{"formula": "ScGaN2(11-20) surface", "sg": "R3m", "case": "8.3 Å slab", "xc": "DFT (PBEsol)", "mean nearest-neighbor separation [angstrom]": 1.949, "film thickness (nucleus to nucleus) [angstrom]": 6.809, "separation of the closest pair of atoms [angstrom]": 1.855}
{"formula": "PtSnS4", "sg": "P2/m", "case": "nanosheet, 2-layer", "xc": "PBE+D3(BJ)", "mean nearest-neighbor separation [angstrom]": 2.427, "z_max − z_min of the atomic positions [angstrom]": 8.173, "avg. interlayer spacing [angstrom]": 5.353}
{"formula": "Cu2O", "sg": "Pn-3m", "case": "(111) surface, 7.2 Å film", "xc": "DFT (r2SCAN)", "mean nearest-neighbor separation [angstrom]": 1.838, "film thickness (nucleus to nucleus) [angstrom]": 6.163, "separation of the closest pair of atoms [angstrom]": 1.820}
{"formula": "hexagonal tantalum diboride(11-20) surface", "case": "6.2 Å slab", "xc": "DFT (PBEsol)", "mean nearest-neighbor separation [angstrom]": 1.975, "film thickness (nucleus to nucleus) [angstrom]": 4.666, "separation of the closest pair of atoms [angstrom]": 1.751}
{"formula": "orthorhombic PtSi", "sg": "Pnma", "case": "(010) surface, 9.1 Å film", "xc": "DFT (PBE)", "mean nearest-neighbor separation [angstrom]": 2.394, "film thickness (nucleus to nucleus) [angstrom]": 7.211, "separation of the closest pair of atoms [angstrom]": 2.353}
{"formula": "GaNi2Sb(100) surface", "sg": "Pmn21", "case": "7.3 Å slab", "xc": "DFT (PBEsol)", "mean nearest-neighbor separation [angstrom]": 2.404, "film thickness (nucleus to nucleus) [angstrom]": 6.526, "separation of the closest pair of atoms [angstrom]": 2.364}
{"formula": "GeBiSbTe3Se", "case": "nanosheet", "xc": "DFT (PBE)", "mean nearest-neighbor separation [angstrom]": 2.985, "z_max − z_min of the atomic positions [angstrom]": 10.71, "a [angstrom]": 4.268, "average distance between Te and its 3 nearest neighbours [angstrom]": 3.020, "average distance between Se and its 3 nearest neighbours [angstrom]": 2.889}
{"formula": "Al2GaP2As", "sg": "Imm2", "case": "(010) surface, 5.9 Å film", "xc": "DFT (PBEsol)", "mean nearest-neighbor separation [angstrom]": 2.363, "film thickness (nucleus to nucleus) [angstrom]": 4.313, "separation of the closest pair of atoms [angstrom]": 2.333}